First-principles data

Zr15WN16 in P-3m1, No. 164 by r²SCAN -> density 7.72 g/cm³, cohesive energy 7.12 eV/atom, states at Fermi level 0.21 per eV per atom
SrZrTeO6 in P312, No. 149 by r²SCAN -> density 4.99 g/cm³, energy above competing phases 25 meV/atom, cohesive energy 5.51 eV/atom
NbCuAg in Cmme by r²SCAN -> density 9.29 g/cm³, energy above competing phases 78 meV/atom, cohesive energy 4.32 eV/atom, states at Fermi level 0.44 per eV per atom
GeSi7C8 in P3m1, No. 156 by r2SCAN+rVV10 -> density 3.61 g/cm³, energy above competing phases 50 meV/atom, cohesive energy 6.45 eV/atom